Simulation summary

[BEEF-vdW] NaCuBrI (P3m1), (11-20) surface, 6.5 Å film: ionization energy = 5.6 eV
[r²SCAN+SOC] Ge3Si2Sn (Pmm2, #25), neutral missing silicon atom (v_Si) (next to 2 Si and 2 Sn), 24-atom cell, chemical potentials of the pure elements: defect formation energy = 2.4 eV
[SCAN+rVV10] AlCr4W (F-43m, #216), neutral helium at an interstitial site (He_i), 24-site supercell: density of states within about 0.4 eV of the Fermi level = 0.630 states/eV per atom
[DFT-r2SCAN] HfPtS4 (P-3m1, #164), neutral missing sulfur atom (v_S) (next to 3 Hf), 24-site supercell (remark: doubtful: the moment doesn't fit the electron count, so bands are partly filled on this k-mesh): net spin moment of the cell = 1.778 μB, largest spin moment on one atom = 0.255 μB
[HISS] CuOSSc (11-20) (R-3m, #166), 7.2 Å thin film: ionization energy = 5.9 eV
[SevenNet-l3i5 (machine-learned potential)] CoGeY (P4/nmm, #129), neutral cobalt-on-yttrium antisite (Co_Y), 24-atom cell, chemical potentials of the pure elements: defect formation energy = 2.7 eV
[DFT-PBEsol] YCrO4F (C2/m), N substituting for O (site 1 of 3), 1 in 16: substitution energy = 4.6 eV
[DFT-PBEsol] CuPSr (P-6m2, #187), neutral missing phosphorus atom (v_P), 24-site supercell: density of states within about 0.4 eV of the Fermi level = 0.345 states/eV per atom
[DFT-HSE06] AlBaSn3SrZn4 (I212121, #24): energy of formation = -0.4 eV/atom
[PET-OMat-S (machine-learned potential)] B2 RuTi, lanthanum substituting for titanium (La_Ti), 1 in every 16 substituted: substitution energy = 3.4 eV
[DFT (LDA)] NiSe2 (P-3m1), sheet, 2 layers: density of states within about 0.2 eV of the Fermi level = 0.485 states/eV per atom
[DFT-r2SCAN] AgAl4CoNi2 (P4/mmm, #123), neutral aluminum-on-cobalt antisite (Al_Co), 32-atom cell, chemical potentials of the pure elements: defect formation energy = 2.2 eV
[DFT-PBEsol] Sb2WO6 (C2/m): hole mass (harmonic mean over directions) = 2.563 m_e
[DFT-PBEsol] HfVO4 (P2/c), neutral Hf-on-V antisite, 24-atom cell: density of states within about 0.4 eV of the Fermi level = 0.256 states/eV per atom, spin polarisation near the Fermi level = 97.30 %, net spin moment of the cell = 3 μB, largest spin moment on one atom = 0.793 μB
[DFT-r2SCAN] AlCo3Sc2, (10-10)-oriented film, about 9 Å thick, orientation given in the ordered crystal's axes, with iridium in place of the outermost cobalt: density of states within about 0.2 eV of the Fermi level = 0.720 states/eV per atom, spin polarisation near the Fermi level = -21.65 %, largest spin moment on one atom = 1.536 μB
[r²SCAN+rVV10] Pd3S2 (R32, #155): density of states within about 0.2 eV of the Fermi level = 0.360 states/eV per atom
[GAM] Au2Cu8Si, (100) film, about 13 Å thick (on the ordered crystal's own axes), with Pt for the outermost Au: work function = 4.6 eV
[PET-OMat-S (machine-learned potential)] RhSi2Ti2 (C2/m, #12) (remark: without LO-TO splitting): top optical phonon = 476 cm-1
[DFT-r2SCAN] Cd5S4Se2Zn (P3m1, #156), neutral zinc-on-selenium antisite (Zn_Se) (site 1 of 2), 36-atom cell, chemical potentials of the pure elements: defect formation energy = 3.6 eV
[DFT-PBEsol] CuFePd2 (100) (I4/mmm, #139), 5.8 Å thin film: net moment = 1.0 μB/atom
[DFT-r2SCAN] CuSi4Ti4 (C2/m, #12), neutral titanium interstitial (Ti_i), 27-site supercell: density of states within about 0.4 eV of the Fermi level = 0.487 states/eV per atom
[DFT-r2SCAN] AgAl2CuTe4 (I-42m, #121): calculated band gap = 1.0 eV
[DFT-HSE06] Ni3Fe (P4/nmm), (100) surface, 3.7 Å film: work function = 4.0 eV
[DFT-PBEsol] Ba6S8Zr (Fm-3m, #225), neutral missing sulfur atom (v_S) (5-fold site), 30-site supercell (remark: doubtful: the moment doesn't fit the electron count, so bands are partly filled on this k-mesh): net spin moment of the cell = 1.42 μB, largest spin moment on one atom = 0.106 μB